Computed values

r2SCAN, with independent particles predicts that L10 MnAl has a thin-film extinction coefficient (k) at λ = 365 nm of 2.68 and a film n at 365 nm of 2.80.